DFT results

According to DD-RSH-CAM, interstitial H in InSiTe3 (C2/m) has a transition level above valence band (+1/-1) of 1.03 eV and a transition level below conduction band (+1/-1) of 0.18 eV. At the r2SCAN with HSE06 band edges level, the O(i) defect in monoclinic O9 P2 Te2 (Cc) shows a transition level above valence band (+1/0) of 0.84 eV, a transition level below conduction band (+1/0) of 4.23 eV, a transition level above valence band (0/-2) of 2.73 eV and a transition level below conduction band (0/-2) of 2.35 eV. According to r2SCAN with HSE06 band edges, the Sr(Ag) defect in tetragonal Ag1 Cu2 S4 Sb1 (I-42m) has a transition level above valence band (+1/0) of 0.70 eV and a transition level below conduction band (+1/0) of 0.01 eV. According to r2SCAN with HSE06 band edges, Ca vacancy in CaMg3SiN4 (I41/a) (remark: further charges may be stable) has a transition level above valence band (-1/-2) of 1.14 eV and a transition level below conduction band (-1/-2) of 2.56 eV.